DFT results

* Sr2LaFe3O9 (space group P-3m1): DFT-r2SCAN magnetic moment 0.0 μ_B/atom
* LuReC2 (space group Pnma): DFT-r2SCAN magnetic moment 0.0 μ_B/atom
* Eu2CuS3 (space group Cmcm): DFT-PBE magnetic moment 2.2 μ_B/atom
* PbBi2CuO5 (space group P-1): DFT-r2SCAN formation energy from the elements -1.1 eV per atom